Simulation summary

TASK on r2SCAN geometries run on F-43m InSb host with beryllium incorporated at 3.12% of the indium lattice positions (4.5×10²⁰ cm⁻³), neutral dopant repeated periodically, cell clamped at the dopant-free r2SCAN+rVV10 lattice, SO coupling ignored (remark: not checked against measurements) finished: calculated undoped host band gap = 0.403 eV